DFT results

crystal, space group, case, functional, result
SbVS₄, P6̄m2, antiferromagnetic order between adjacent (101̄0) planes, PBE+D3(BJ), total magnetic moment per atom 0.00 μB/atom
ordered Sn₀.₂Ge₀.₈Se₀.₂Te₀.₈, Cm, (010) in-plane biaxial strain of +2%, PET-OMAD-S (machine-learned potential), V/N 27.0 Å³ per atom